DFT results

TiV2Cr (P4/mmm), (110) surface, 8.3 Å film; r2SCAN; surface energy σ: 2.3 J/m2
W2SeTe3 (Pm), sheet, 4 layers; LDA (remark: doubtful); E<sub>vac</sub> − E<sub>F</sub>: 4.6 eV
Zr2Sb (I4/mmm); r2SCAN; lattice parameter a: 4.127 Å; lattice parameter c: 15.98 Å; density: 7.426 g/cc; average nearest-neighbor distance: 2.933 Å; shortest interatomic distance d<sub>min</sub>: 2.918 Å
Hf<sub>3</sub>S<sub>5</sub>Te (No. 157), 2D form, 2 monolayers; PET-OMat-S+D3(BJ) (machine-learned potential); cleaving energy: 0.4 J/m2
CaRh<sub>2</sub>P<sub>2</sub> (No. 139), arsenic atom occupying a phosphorus lattice site, with 25% arsenic; r2SCAN; lattice parameter a: 4.045 Å; lattice parameter c: 9.872 Å; average distance from the impurity site to the 5 nearest atoms: 2.465 Å; volumetric strain based on volume per atom: 3.643 %
Ti<sub>2</sub>Rh<sub>4</sub>Ni<sub>2</sub>B (No. 139), hafnium atom occupying a titanium lattice site, 1/8 substitution; r2SCAN; density of states N(E) averaged over approximately E<sub>F</sub> ± 0.4 eV: 0.542 states/eV per atom
NbPt<sub>6</sub>Ni<sub>2</sub> (No. 12); HSE12s; density of states N(E) averaged over approximately E<sub>F</sub> ± 0.2 eV: 0.667 states/eV per atom
Li2CaPbCl6 (R3), Cd substituting for Li (site 2 of 2), 1 in 8; BLYP; total magnetic moment per cell: 1 μ_B; largest on-site spin moment: 0.325 μ_B
Zr<sub>4</sub>N<sub>5</sub> (No. 87), (100) surface plane, 14.4 Å slab; LDA; density of states N(E) averaged over approximately E<sub>F</sub> ± 0.2 eV: 0.179 states/eV per atom
IrNiCu<sub>2</sub>Al<sub>4</sub> (No. 35), neutral iridium on the copper site, supercell size: 32 atoms; r2SCAN; average outward relaxation of the first-neighbor shell around the defect: 0.030 Å; max. displacement of host atoms: 0.139 Å
In<sub>2</sub>AlP<sub>2</sub>As (No. 156), ruthenium atom occupying an indium lattice site (site 1 of 4), 1/16 substitution; r2SCAN+D3(BJ) (remark: doubtful); total magnetic moment per cell: 1 μ_B; largest on-site spin moment: 0.448 μ_B
Ru<sub>9</sub>Ir<sub>7</sub> (No. 156); SevenNet-0 (machine-learned potential); bulk modulus: 308 GPa
stannite Cu2ZnSiTe4 (I-42m), Se substituting for Cu, 1 in 10; r2SCAN+rVV10 (remark: doubtful: it includes the strain energy of another functional's geometry); ΔE<sub>sub</sub>: 1.8 eV
A15 Ta<sub>3</sub>Au (No. 223); v2-sregTM; density of states N(E) averaged over approximately E<sub>F</sub> ± 0.4 eV: 1.117 states/eV per atom
NbVC (No. 62); PBEsol; average volume per atom: 12 Å^3/atom
ZrTi<sub>6</sub>Ge<sub>4</sub> (No. 166), (0001) surface plane, 7.0 Å slab; HSE06; density of states N(E) averaged over approximately E<sub>F</sub> ± 0.2 eV: 0.779 states/eV per atom
RhMoO<sub>5</sub> (No. 51); PBEsol+DMFT; highest long-lived on-site d-electron moment in the paramagnetic (PM) phase: 0.170 μ_B; largest instantaneous d-shell magnetic moment: 1.535 μ_B; quasiparticle mass enhancement: 1.138
MgCdHgTe<sub>3</sub> (No. 8); MACE-MPA-0 (machine-learned potential) (remark: without LO-TO splitting); highest phonon wavenumber at q = 0 (without LO–TO splitting): 224 cm^-1
NbTi<sub>2</sub>Si<sub>2</sub>C<sub>5</sub> (No. 156), neutral niobium self-interstitial, supercell size: 30 atoms; PBEsol (remark: doubtful: the cells may differ in a second way, such as a distortion that only some of them made, so their differences needn't come from the stated change); density of states N(E) averaged over approximately E<sub>F</sub> ± 0.4 eV: 0.221 states/eV per atom
MgHf<sub>2</sub>Ga<sub>9</sub> (No. 123); r2SCAN; density of states N(E) averaged over approximately E<sub>F</sub> ± 0.4 eV: 0.364 states/eV per atom
Zr<sub>2</sub>TiSn (No. 123), neutral vacant titanium site, supercell size: 32 atoms; r2SCAN; average outward relaxation of the first-neighbor shell around the defect: -0.006 Å; max. displacement of host atoms: 0.047 Å
RuNiSi (No. 156); r2SCAN; lattice parameter a: 4.014 Å; lattice parameter c: 5.073 Å
Mn<sub>5</sub>NiCo<sub>4</sub> (No. 123); r2SCAN; average volume per atom: 12 Å^3/atom
Ta<sub>4</sub>Mo (No. 87), (100) surface plane, 10.9 Å slab; r2SCAN+D3(BJ); density of states N(E) averaged over approximately E<sub>F</sub> ± 0.2 eV: 0.975 states/eV per atom